DFT results

r2SCAN molecular dynamics predicts that one impact of a neutral 25 eV Ar atom on initially bare TiN(100), after adding 8.4 Cl per nm² (incident along the normal, on a line that passes 1.36 Å from Cl 2.2 Å above the top and 1.01 Å from N 0.3 Å below the top, slab at 0 K, depths below the host's highest atom, negative above it) (remark: one trajectory, not a mean) has a projectile depth position (t = 192.8 fs) of -4.70 Å.

r2SCAN molecular dynamics predicts that one impact of a neutral 5 eV H atom on GaN(0001) surface with Cl at three-quarter coverage with respect to the top Ga layer (perpendicular incidence, aimed 0.1 Å off the highest Ga atom, path 1.78 Å from Cl (1.8 Å above the top) and 1.85 Å from Cl (1.8 Å above the top), substrate at 0 K, depths from the host's highest atom, positive downward, negative above) (remark: one trajectory, not a mean) has a projectile depth position (t = 0.3 fs) of -4.16 Å, a projectile depth position (t = 2.3 fs) of -3.53 Å, a projectile depth position (t = 4.4 fs) of -2.90 Å, a projectile depth position (t = 6.5 fs) of -2.28 Å, a projectile depth position (t = 8.7 fs) of -1.65 Å and a projectile depth position (t = 11.4 fs) of -1.04 Å.

r2SCAN molecular dynamics gives one impact of a neutral 50 eV Ar atom on substrate-free graphene (incident at 90° to the surface plane, undeflected path 1.10 Å from one C and 1.11 Å from a second, both in the topmost layer, target temperature 0 K, depth increasing inward from the highest host atom) (remark: one trajectory, not a mean) a projectile depth position (t = 30.8 fs) of 0.00 Å, a projectile depth position (t = 50.4 fs) of 0.50 Å, a projectile depth position (t = 131.9 fs) of 0.48 Å, a projectile depth position (t = 224 fs) of -0.87 Å, a projectile depth position (t = 310.5 fs) of -2.25 Å and a projectile depth position (t = 355.4 fs) of -3.25 Å.

r2SCAN molecular dynamics predicts that one impact of a neutral 5 eV H atom on initially adsorbate-free p(2×2) asymmetric-dimer Si(100) slab with F added at an areal density of 13.5 nm⁻² (perpendicular incidence, aimed 0.1 Å off the highest Si atom, path 1.30 Å from F (0.8 Å above the top) and 1.50 Å from F (0.6 Å above the top), substrate at 0 K, depths from the host's highest atom, positive downward, negative above) (remark: one trajectory, not a mean) has a projectile depth position (t = 12.7 fs) of -1.74 Å, a projectile depth position (t = 14.8 fs) of -2.17 Å, a projectile depth position (t = 16.9 fs) of -2.59 Å, a projectile depth position (t = 19.1 fs) of -3.02 Å, a projectile depth position (t = 21.2 fs) of -3.45 Å and a projectile depth position (t = 23.4 fs) of -3.88 Å.

r2SCAN molecular dynamics predicts that one impact of a neutral 25 eV Ar atom on fluorinated monoclinic HfO2(-111), with 18.3 F per nm² (incident at 30° from the normal, on a line that passes 1.02 Å from F 1.2 Å above the top and 1.97 Å from F 1.0 Å above the top, slab at 0 K, depths below the host's highest atom, negative above it) (remark: one trajectory, not a mean) has a projectile depth position (t = 33.1 fs) of -2.07 Å, a projectile depth position (t = 43.4 fs) of -1.72 Å, a projectile depth position (t = 79.5 fs) of -2.34 Å, a projectile depth position (t = 95.4 fs) of -2.85 Å, a projectile depth position (t = 112 fs) of -3.42 Å and a projectile depth position (t = 145.5 fs) of -4.65 Å.

r2SCAN molecular dynamics gives one impact of a neutral 25 eV H atom on a-SiO$_2$ bearing 4.1 Si–CH$_3$ groups per nm² (θ = 0°, aim point 0.1 Å from the topmost Si atom, impact parameters 1.28 Å to H at 1.7 Å above the top and 1.40 Å to C at 0.8 Å above the top, T = 0 K, depth positive below the host's topmost atom and negative above) (remark: the pseudopotentials make the closest collision's repulsion too low; one trajectory, not a mean; a learned potential made the glass) a projectile depth position (t = 5.8 fs) of -0.42 Å, a projectile depth position (t = 6.4 fs) of -0.25 Å, a projectile depth position (t = 7.5 fs) of -0.60 Å, a projectile depth position (t = 8.5 fs) of -1.18 Å, a projectile depth position (t = 10.5 fs) of -2.33 Å and a projectile depth position (t = 11.5 fs) of -2.91 Å.

r2SCAN molecular dynamics gives one impact of a neutral 35 eV Ar atom on Mo(110), with half a layer of O in threefold hollows (2×1) (incident along the normal, aimed at a point 0.1 Å from the highest Mo atom, on a line that passes 1.77 Å from O 1.1 Å above the top and 1.78 Å from O 1.1 Å above the top, slab at 0 K, depths below the host's highest atom, negative above it) (remark: one trajectory, not a mean) a projectile depth position (t = 1 fs) of -4.19 Å, a projectile depth position (t = 6 fs) of -3.54 Å, a projectile depth position (t = 11 fs) of -2.89 Å, a projectile depth position (t = 16 fs) of -2.25 Å, a projectile depth position (t = 22.4 fs) of -1.55 Å and a projectile depth position (t = 24.7 fs) of -1.40 Å.

r2SCAN molecular dynamics gives one impact of a neutral 25 eV He atom on bare (100) face of W (incidence along the surface normal, impact parameter 0.93 Å with respect to first-layer W and 1.44 Å with respect to W at 1.5 Å depth, surface temperature 0 K, depth counted downward from the top host atom) (remark: one trajectory, not a mean) a projectile depth position (t = 12.5 fs) of 0.12 Å, a projectile depth position (t = 14.6 fs) of 0.44 Å, a projectile depth position (t = 22 fs) of 1.38 Å, a projectile depth position (t = 55.8 fs) of 4.78 Å, a projectile depth position (t = 112.9 fs) of 4.24 Å and a projectile depth position (t = 186.1 fs) of 4.79 Å.